Calculated properties

1. C2 Cl4 Lu3 Sc1 [Pm]: rVV10 (remark: doubtful: it relaxed to a cell whose proportions differ from the given one's by over 8%) orientationally averaged effective hole mass (harmonic average) 0.908 mₑ, G_VRH 27.64 GPa, Young's modulus E in the Hill approximation 69.30 GPa, max. Γ phonon freq. (computed cell) 550.9 cm⁻¹, formation energy referenced to the R-3m phases of Lu2CCl2 and Sc2CCl2 6.112 meV atom⁻¹, VRH Poisson's ratio 0.254
2. Al1 In1 Se3 Te1 Zn1 [P1]: PBEsol orientationally averaged effective hole mass (harmonic average) 0.237 mₑ, G_VRH 20.02 GPa, Young's modulus E in the Hill approximation 50.85 GPa, VRH Poisson's ratio 0.270, longitudinal sound velocity v_l (polycrystalline) 3.527 km/s
3. Mg5CdZn2O8 (magnesium cadmium zinc oxide) [P4/mmm]: PBEsol orientationally averaged effective hole mass (harmonic average) 0.617 mₑ, G_VRH 90.14 GPa, Young's modulus E in the Hill approximation 227.7 GPa, elastic stiffness c11 293.4 GPa, elastic stiffness c12 82.14 GPa
4. ScInSe2O6F2 [Pm]: r2SCAN orientationally averaged effective hole mass (harmonic average) 1.848 mₑ
5. Al3 Bi3 Cd2 Te3 Zn1 [Cm]: HSE06 orientationally averaged effective hole mass (harmonic average) 0.095 mₑ, formation energy referenced to the R3m phases of CdAlBiTe and ZnAlBiTe -0.805 meV atom⁻¹
6. As1 Br2 Cl4 Cs2 Na1 [I4/mmm]: PBEsol (remark: doubtful) orientationally averaged effective hole mass (harmonic average) 2.477 mₑ
7. BaGa2Te4 (barium gallium telluride) [P4/nbm]: PBEsol (remark: doubtful: the gap is so narrow that the bands may be inverted) orientationally averaged effective hole mass (harmonic average) 0.266 mₑ
8. KCuS (potassium copper sulfide) [Cmcm]: N12 (remark: doubtful) orientationally averaged effective hole mass (harmonic average) 1.312 mₑ
9. Ba1 Cl4 F4 Sr3 [I4mm]: HSE06 (remark: doubtful) orientationally averaged effective hole mass (harmonic average) 1.175 mₑ
10. TlCdInI2Br4 [C2]: r2SCAN orientationally averaged effective hole mass (harmonic average) 0.877 mₑ, max. Γ phonon freq. (computed cell) 171.5 cm⁻¹, formation energy referenced to the P312 phases of TlCdInBr6 and TlCdInI6 -1.341 meV atom⁻¹
11. K2AuI (potassium gold iodide) [Fm-3m]: LDA (VWN) orientationally averaged effective hole mass (harmonic average) 0.601 mₑ
12. TiSn3C4 (titanium tin carbide) [R3m]: PBEsol orientationally averaged effective hole mass (harmonic average) 0.466 mₑ, G_VRH 71.10 GPa, Young's modulus E in the Hill approximation 183.1 GPa, elastic stiffness c11 272.0 GPa, elastic stiffness c12 97.59 GPa
13. Al1 Be1 In1 S1 Se3 [P1]: PBEsol orientationally averaged effective hole mass (harmonic average) 0.432 mₑ, G_VRH 25.90 GPa, Young's modulus E in the Hill approximation 65.43 GPa, max. Γ phonon freq. (computed cell) 520.2 cm⁻¹, formation energy referenced to the I-4 phases of BeInAlSe4 and BeInAlS4 3.184 meV atom⁻¹, VRH Poisson's ratio 0.263
14. Ti2Sn3C5 (titanium tin carbide) [P3m1]: r2SCAN orientationally averaged effective hole mass (harmonic average) 0.427 mₑ
15. Bi2InO4F [C2/m]: r2SCAN orientationally averaged effective hole mass (harmonic average) 1.448 mₑ
16. BaPtWO6 [P312]: AM05 orientationally averaged effective hole mass (harmonic average) 1.386 mₑ
17. LaSc3O6 [R3]: vdW-DF-C09 (remark: doubtful) orientationally averaged effective hole mass (harmonic average) 2.190 mₑ
18. BaSr3Ag4Sb4 (barium strontium silver antimonide) [C2/m]: r2SCAN (remark: doubtful: the gap is so narrow that the bands may be inverted) orientationally averaged effective hole mass (harmonic average) 0.088 mₑ
19. KBeSb (potassium beryllium antimonide) [P-6m2]: PBEsol orientationally averaged effective hole mass (harmonic average) 0.304 mₑ, G_VRH 23.89 GPa, Young's modulus E in the Hill approximation 57.77 GPa, elastic stiffness c11 101.0 GPa, elastic stiffness c12 26.38 GPa
20. AlInWO6 [P312]: r2SCAN orientationally averaged effective hole mass (harmonic average) 0.965 mₑ, max. Γ phonon freq. (computed cell) 849.0 cm⁻¹, formation energy referenced to the P-31m phases of Al2WO6 and In2WO6 39.33 meV atom⁻¹
21. KAg2YCl6 (potassium silver yttrium chloride) [R-3]: r2SCAN (remark: doubtful) orientationally averaged effective hole mass (harmonic average) 3.993 mₑ
22. Pb5S2SeTe2 [C2/m]: r2SCAN orientationally averaged effective hole mass (harmonic average) 0.162 mₑ
23. Ba3La4Se9 (barium lanthanum selenide) [R3]: r2SCAN+D3(BJ)-ATM (remark: doubtful) orientationally averaged effective hole mass (harmonic average) 1.871 mₑ
24. Ga5 In3 S3 Se5 [P3m1]: r2SCAN+D3(BJ) orientationally averaged effective hole mass (harmonic average) 0.388 mₑ